DFT results

## aqueous cleavage of the Ge-S bond of Ge(OH)3-SGeH3 (a cluster model of sulfur-passivated germanium) by HF with H3O⁺, 3 further explicit waters, etchant at 1 mol/L, its parts already together, associative path
ωB97M-V/SMD//B3LYP-D4 results
remark: this method missed its lab check; the change with temperature is unreliable
Δ‡G at 80 °C (greatest increase from the reactants or any preceding local minimum): 81.0 kJ/mol
decadic logarithm of the Eyring–Polanyi rate per bond in s⁻¹ at 80 °C with the pre-formed etchant complex at 1 mol dm⁻³: 0.9

## aqueous cleavage of the Ge-H bond of GeH(GeH3)2-H (a cluster model of germanium) by HF with H3O⁺, 3 further explicit waters, etchant at 1 mol/L, its parts already together, direct path with no adduct
ωB97M-V/SMD//B3LYP-D4 results
remark: this method missed its lab check; the change with temperature is unreliable; ωB97M-V's barriers for Ge and SiGe are far above those from measured etch rates
Δ‡G at 80 °C (greatest increase from the reactants or any preceding local minimum): 141.5 kJ/mol
decadic logarithm of the Eyring–Polanyi rate per bond in s⁻¹ at 80 °C with the pre-formed etchant complex at 1 mol dm⁻³: -8.1

## aqueous Ga-P scission with HF as the etching species (Ga(OH)2(H2O)-PH2 cluster for GaP), 4 further explicit waters, etchant at 1 mol/L, a path on which the metal first binds the new group
ωB97M-V/SMD//B3LYP-D4 results
remark: this method missed its lab check; the change with temperature is unreliable; the metal has fewer neighbors than in many solids, so may react far more easily than its film; the metal may hold too few waters; ωB97M-V's barriers on metals are below measured ones
activation free energy at 80 °C (largest rise from the reactants or any earlier minimum, on or off the pathway): 73.7 kJ/mol
log10 of the reaction rate per bond in 1/s from the Eyring equation at 80 °C with 1 M etchant: 2.0

## aqueous oxidation of the Si-H bond of Si(SiH3)(PH2)(OH)-H (a cluster model of silicon with phosphorus) by peracetic acid, 3 further explicit waters, etchant at 1 mol/L, multistep oxidation
ωB97M-V/SMD//B3LYP-D4 results
remark: this method missed its lab check; the change with temperature is unreliable
Δ‡G at 80 °C (greatest increase from the reactants or any preceding local minimum): 128.2 kJ/mol
log10 of the reaction rate per bond in 1/s from the Eyring equation at 80 °C with 1 M etchant: -6.1

## Si–O bond cleavage in Si(OSiH3)(OH)2-OSiH3 (SiO2 cluster model) by acetic acid in aqueous solution, 3 further explicit waters, etchant at 1 mol/L, associative path
ωB97M-V/SMD//B3LYP-D4 results
remark: this method missed its lab check; the change with temperature is unreliable
Δ‡G at 80 °C (greatest increase from the reactants or any preceding local minimum): 90.0 kJ/mol
log10 of the reaction rate per bond in 1/s from the Eyring equation at 80 °C with 1 M etchant: -0.4

## aqueous cleavage of the Si-O bond of Si(OH)2-O in the ring Si(OH)2O(SiH2O) (a cluster model of strained SiO2) by water (helped by H3PO4), 3 further explicit waters, etchant at 1 mol/L, associative path
ωB97M-V/SMD//B3LYP-D4 results
remark: this method missed its lab check; the change with temperature is unreliable
Δ‡G at 80 °C (greatest increase from the reactants or any preceding local minimum): 44.0 kJ/mol
log10 of the reaction rate per bond in 1/s from the Eyring equation at 80 °C with 1 M etchant: 6.4
Δ‡G at 160 °C (greatest increase from the reactants or any preceding local minimum): 60.6 kJ/mol
log10 of the reaction rate per bond in 1/s from the Eyring equation at 160 °C with 1 M etchant: 5.6

## aqueous cleavage of the Si-H bond of Si-H on the dimer of a nine-atom cage cut from Si(100) and capped with H (a cluster model of silicon) by F⁻, 3 further explicit waters, etchant at 1 mol/L, associative path
ωB97M-V/SMD//B3LYP-D4 results
remark: this method missed its lab check; the change with temperature is unreliable; B3LYP-D4 and ωB97M-V disagree, so the saddle may be misplaced; a lower path may exist
Δ‡G at 80 °C (greatest increase from the reactants or any preceding local minimum): 159.3 kJ/mol
log10 of the reaction rate per bond in 1/s from the Eyring equation at 80 °C with 1 M etchant: -10.7

## cleavage of the Si–Ge bond by aqueous H2F3⁻ in the SiH2(GeH3)-GeH3 cluster model of SiGe, 3 further explicit waters, etchant at 1 mol/L, associative path
ωB97M-V/SMD//B3LYP-D4 results
remark: this method missed its lab check; the change with temperature is unreliable; ωB97M-V's barriers for Ge and SiGe are far above those from measured etch rates
Δ‡G at 80 °C (greatest increase from the reactants or any preceding local minimum): 99.2 kJ/mol
log10 of the reaction rate per bond in 1/s from the Eyring equation at 80 °C with 1 M etchant: -1.8

## reaction in which water, assisted by HF, cleaves the B–F bond of [B(OH)F2-F]⁻ in aqueous solution, 3 further explicit waters, etchant at 1 mol/L, dissociative path
ωB97M-V/SMD//B3LYP-D4 results
remark: this method missed its lab check; the change with temperature is unreliable; rough, as its top isn't a saddle
Δ‡G at 80 °C (greatest increase from the reactants or any preceding local minimum): 93.3 kJ/mol
log10 of the reaction rate per bond in 1/s from the Eyring equation at 80 °C with 1 M etchant: -0.9

## aqueous cleavage of the Si-Si bond of Si(OH)-Si across the dimer of a nine-atom cage cut from Si(100) and capped with H (a cluster model of silicon) by F⁻, 3 further explicit waters, etchant at 1 mol/L, associative path
ωB97M-V/SMD//B3LYP-D4 results
remark: this method missed its lab check; the change with temperature is unreliable
Δ‡G at 80 °C (greatest increase from the reactants or any preceding local minimum): 83.9 kJ/mol
log10 of the reaction rate per bond in 1/s from the Eyring equation at 80 °C with 1 M etchant: 0.5

## the aqueous cleavage of the Si-C bond of Si(OSiH3)3-CH3 (a cluster model of a low-k organosilicate) by HF2⁻, 3 further explicit waters, etchant at 1 mol/L, associative path
ωB97M-V/SMD//B3LYP-D4 results
remark: this method missed its lab check; the change with temperature is unreliable
Δ‡G at 80 °C (greatest increase from the reactants or any preceding local minimum): 169.8 kJ/mol
log10 of the reaction rate per bond in 1/s from the Eyring equation at 80 °C with 1 M etchant: -12.3

## the aqueous cleavage of the Si-Ge bond of Si(GeH3)3-GeH3 (a cluster model of SiGe) by OH⁻, 3 further explicit waters, etchant at 1 mol/L, associative path
ωB97M-V/SMD//B3LYP-D4 results
remark: this method missed its lab check; the change with temperature is unreliable; ωB97M-V's barriers for Ge and SiGe are far above those from measured etch rates
Δ‡G at 80 °C (greatest increase from the reactants or any preceding local minimum): 66.4 kJ/mol
log10 of the reaction rate per bond in 1/s from the Eyring equation at 80 °C with 1 M etchant: 3.0

## aqueous cleavage of the Sn-O bond of Sn(OH)3-OGa(OH)2(H2O) (a cluster model of an oxide of In, Ga, Zn or Sn, such as IGZO or ITO) by F⁻, 3 further explicit waters, etchant at 1 mol/L, a path on which the metal first binds the new group
ωB97M-V/SMD//B3LYP-D4 results
remark: this method missed its lab check; the change with temperature is unreliable; the metal has fewer neighbors than in many solids, so may react far more easily than its film; the metal may hold too few waters; ωB97M-V's barriers on metals are below measured ones; forms with a further bridge, which can be much lower, were left out
Δ‡G at 80 °C (greatest increase from the reactants or any preceding local minimum): 48.1 kJ/mol
log10 of the reaction rate per bond in 1/s from the Eyring equation at 80 °C with 1 M etchant: 5.8

## aqueous cleavage of the Si-O bond of Si(OH)3-OH by NH2OH (by its O), 3 further explicit waters, etchant at 1 mol/L, associative path
ωB97M-V/SMD//B3LYP-D4 results
remark: this method missed its lab check; the change with temperature is unreliable
Δ‡G at 80 °C (greatest increase from the reactants or any preceding local minimum): 86.2 kJ/mol
log10 of the reaction rate per bond in 1/s from the Eyring equation at 80 °C with 1 M etchant: 0.1

## aqueous cleavage of the Si-Si bond of Si(OSiH3)(SiH3)2-SiH3 (a cluster model of silicon under its native oxide) by water, 3 further explicit waters, in pure water, associative path
ωB97M-V/SMD//B3LYP-D4 results
remark: this method missed its lab check; the change with temperature is unreliable; a lower path may exist
Δ‡G at 80 °C (greatest increase from the reactants or any preceding local minimum): 116.7 kJ/mol
base-10 logarithm of the per-bond Eyring rate (s⁻¹) in neat water at 80 °C: -4.4
Δ‡G at 160 °C (greatest increase from the reactants or any preceding local minimum): 130.5 kJ/mol
base-10 logarithm of the per-bond Eyring rate (s⁻¹) in neat water at 160 °C: -2.8

## Ga(OH)2(H2O)–AsH2 + H2O (aqueous Ga–As cleavage, GaAs cluster model), 6 further explicit waters, in pure water, hydrolysis
ωB97M-V/SMD//B3LYP-D4 results
remark: this method missed its lab check; the change with temperature is unreliable; the metal has fewer neighbors than in many solids, so may react far more easily than its film; the metal may hold too few waters; ωB97M-V's barriers on metals are below measured ones
Δ‡G at 80 °C (greatest increase from the reactants or any preceding local minimum): 84.5 kJ/mol
base-10 logarithm of the per-bond Eyring rate (s⁻¹) in neat water at 80 °C: 0.4
Δ‡G at 160 °C (greatest increase from the reactants or any preceding local minimum): 102.1 kJ/mol
base-10 logarithm of the per-bond Eyring rate (s⁻¹) in neat water at 160 °C: 0.6

## rupture of the Si–N linkage of Si(NH2)2F–NH2 (a molecular model of silicon nitride) by HF and H3O⁺ acting together in water, 3 further explicit waters, etchant at 1 mol/L, its parts already together, associative path
ωB97M-V/SMD//B3LYP-D4 results
remark: this method missed its lab check; the change with temperature is unreliable; a lower path may exist; ωB97M-V's Si-N barriers are far below those from measured etch rates
Δ‡G at 80 °C (greatest increase from the reactants or any preceding local minimum): 50.9 kJ/mol
decadic logarithm of the Eyring–Polanyi rate per bond in s⁻¹ at 80 °C with the pre-formed etchant complex at 1 mol dm⁻³: 5.3

## Si-Si scission by F⁻(aq) (Si model cluster: SiH2(OH)-SiH3), 3 further explicit waters, etchant at 1 mol/L, associative path
ωB97M-V/SMD//B3LYP-D4 results
remark: this method missed its lab check; the change with temperature is unreliable
Δ‡G at 80 °C (greatest increase from the reactants or any preceding local minimum): 58.2 kJ/mol
log10 of the reaction rate per bond in 1/s from the Eyring equation at 80 °C with 1 M etchant: 4.3

## aqueous cleavage of the Si-Si bond of SiF-Si under the dimer of a nine-atom cage cut from Si(100) and capped with H (a cluster model of silicon) by HF, 3 further explicit waters, etchant at 1 mol/L, associative path
ωB97M-V/SMD//B3LYP-D4 results
remark: this method missed its lab check; the change with temperature is unreliable
Δ‡G at 80 °C (greatest increase from the reactants or any preceding local minimum): 91.2 kJ/mol
log10 of the reaction rate per bond in 1/s from the Eyring equation at 80 °C with 1 M etchant: -0.6

## the aqueous oxidation of the Si-H bond of Si(OH)2F-H by HO2⁻, 3 further explicit waters, etchant at 1 mol/L, multistep oxidation
ωB97M-V/SMD//B3LYP-D4 results
remark: this method missed its lab check; the change with temperature is unreliable; probably too high, as this functional overestimates saddles with a long O-O bond
Δ‡G at 80 °C (greatest increase from the reactants or any preceding local minimum): 69.8 kJ/mol
log10 of the reaction rate per bond in 1/s from the Eyring equation at 80 °C with 1 M etchant: 2.5

## Si–H bond breaking by F⁻ attack on Si(GeH3)2(SiH3)-H in water (cluster model for SiGe), 3 further explicit waters, etchant at 1 mol/L, associative path
ωB97M-V/SMD//B3LYP-D4 results
remark: this method missed its lab check; the change with temperature is unreliable
Δ‡G at 80 °C (greatest increase from the reactants or any preceding local minimum): 140.7 kJ/mol
log10 of the reaction rate per bond in 1/s from the Eyring equation at 80 °C with 1 M etchant: -7.9

## Si(OSiH3)2(OCH3)–OSiH3 + H2O (aqueous Si–O cleavage, SiO2 cluster model), 3 further explicit waters, in pure water, associative path
ωB97M-V/SMD//B3LYP-D4 results
remark: this method missed its lab check; the change with temperature is unreliable
Δ‡G at 80 °C (greatest increase from the reactants or any preceding local minimum): 95.7 kJ/mol
base-10 logarithm of the per-bond Eyring rate (s⁻¹) in neat water at 80 °C: -1.3
Δ‡G at 160 °C (greatest increase from the reactants or any preceding local minimum): 112.2 kJ/mol
base-10 logarithm of the per-bond Eyring rate (s⁻¹) in neat water at 160 °C: -0.6

## cleavage of the Sc–O bond by aqueous HF2⁻ in the Sc(OH)2(H2O)-OSc(OH)2(H2O) cluster model of Sc2O3, 3 further explicit waters, etchant at 1 mol/L, a path on which the metal first binds the new group
ωB97M-V/SMD//B3LYP-D4 results
remark: this method missed its lab check; the change with temperature is unreliable; the metal has fewer neighbors than in many solids, so may react far more easily than its film; the metal may hold too few waters; ωB97M-V's barriers on metals are below measured ones; forms with a further bridge, which can be much lower, were left out
Δ‡G at 80 °C (greatest increase from the reactants or any preceding local minimum): 55.6 kJ/mol
log10 of the reaction rate per bond in 1/s from the Eyring equation at 80 °C with 1 M etchant: 4.6

## aqueous cleavage of the Si-Si bond of SiH(OH)-SiH2 in the ring SiH(OH)(SiH2)4 (a cluster model of amorphous silicon) by water, 3 further explicit waters, in pure water, direct path with no adduct
ωB97M-V/SMD//B3LYP-D4 results
remark: this method missed its lab check; the change with temperature is unreliable
Δ‡G at 80 °C (greatest increase from the reactants or any preceding local minimum): 95.3 kJ/mol
base-10 logarithm of the per-bond Eyring rate (s⁻¹) in neat water at 80 °C: -1.2
Δ‡G at 160 °C (greatest increase from the reactants or any preceding local minimum): 109.8 kJ/mol
base-10 logarithm of the per-bond Eyring rate (s⁻¹) in neat water at 160 °C: -0.3

## aqueous cleavage of the Si-O bond of Si(CH3)2(OSi(CH3)3)-OSi(CH3)3 by OH⁻, 3 further explicit waters, etchant at 1 mol/L, associative path
ωB97M-V/SMD//B3LYP-D4 results
remark: this method missed its lab check; the change with temperature is unreliable
Δ‡G at 80 °C (greatest increase from the reactants or any preceding local minimum): 99.4 kJ/mol
log10 of the reaction rate per bond in 1/s from the Eyring equation at 80 °C with 1 M etchant: -1.8

## Ge-Ge bond cleavage in Ge(GeH3)(OH)2-GeH3 (a cluster model of germanium) by H2F3⁻ in aqueous solution, 3 further explicit waters, etchant at 1 mol/L, associative path
ωB97M-V/SMD//B3LYP-D4 results
remark: this method missed its lab check; the change with temperature is unreliable; ωB97M-V's barriers for Ge and SiGe are far above those from measured etch rates
Δ‡G at 80 °C (greatest increase from the reactants or any preceding local minimum): 129.8 kJ/mol
log10 of the reaction rate per bond in 1/s from the Eyring equation at 80 °C with 1 M etchant: -6.3

## aqueous Ga-P scission with HF as the etching species (GaCl2(H2O)-PH2 cluster for GaP), 3 further explicit waters, etchant at 1 mol/L, a path on which the metal first binds the new group
ωB97M-V/SMD//B3LYP-D4 results
remark: this method missed its lab check; the change with temperature is unreliable; the metal has fewer neighbors than in many solids, so may react far more easily than its film; the metal may hold too few waters; ωB97M-V's barriers on metals are below measured ones
Δ‡G at 80 °C (greatest increase from the reactants or any preceding local minimum): 55.7 kJ/mol
log10 of the reaction rate per bond in 1/s from the Eyring equation at 80 °C with 1 M etchant: 4.6

## aqueous oxidation of the Si-Si bond of SiH(GeH3)2-SiH3 (a cluster model of SiGe) by peracetic acid, 3 further explicit waters, etchant at 1 mol/L, one-step oxidation
ωB97M-V/SMD//B3LYP-D4 results
remark: this method missed its lab check; the change with temperature is unreliable
Δ‡G at 80 °C (greatest increase from the reactants or any preceding local minimum): 125.8 kJ/mol
log10 of the reaction rate per bond in 1/s from the Eyring equation at 80 °C with 1 M etchant: -5.7

## reaction of Si(OH)F2–OSiH3 (model compound for SiO2) with HF and the H3O⁺ ion that cleaves the Si–O linkage in water, 3 further explicit waters, etchant at 1 mol/L, its parts already together, associative path
ωB97M-V/SMD//B3LYP-D4 results
remark: this method missed its lab check; the change with temperature is unreliable
Δ‡G at 80 °C (greatest increase from the reactants or any preceding local minimum): 56.6 kJ/mol
decadic logarithm of the Eyring–Polanyi rate per bond in s⁻¹ at 80 °C with the pre-formed etchant complex at 1 mol dm⁻³: 4.5

## Si–H bond breaking by F⁻ attack on Si(GeH3)3-H in water (cluster model for SiGe), 3 further explicit waters, etchant at 1 mol/L, associative path
ωB97M-V/SMD//B3LYP-D4 results
remark: this method missed its lab check; the change with temperature is unreliable
Δ‡G at 80 °C (greatest increase from the reactants or any preceding local minimum): 139.0 kJ/mol
log10 of the reaction rate per bond in 1/s from the Eyring equation at 80 °C with 1 M etchant: -7.7

## oxidation of the Ge–Ge bond in the Ge model cluster GeH2(GeH3)-GeH3 by aqueous H2O2, 3 further explicit waters, etchant at 1 mol/L, one-step oxidation
ωB97M-V/SMD//B3LYP-D4 results
remark: this method missed its lab check; the change with temperature is unreliable; B3LYP-D4 and ωB97M-V disagree, so the saddle may be misplaced; probably too high, as this functional overestimates saddles with a long O-O bond; ωB97M-V's barriers for Ge and SiGe are far above those from measured etch rates
Δ‡G at 80 °C (greatest increase from the reactants or any preceding local minimum): 189.1 kJ/mol
log10 of the reaction rate per bond in 1/s from the Eyring equation at 80 °C with 1 M etchant: -15.1

## splitting of Si(OH)3-OH at its Si-O bond by HF2⁻ dissolved in water, 1 further explicit water, etchant at 1 mol/L, associative path
ωB97M-V/SMD//B3LYP-D4 results
remark: this method missed its lab check; the change with temperature is unreliable; with so few waters the separated reactants lie too high, so the etchant seems too reactive
Δ‡G at 80 °C (greatest increase from the reactants or any preceding local minimum): 44.6 kJ/mol
log10 of the reaction rate per bond in 1/s from the Eyring equation at 80 °C with 1 M etchant: 6.3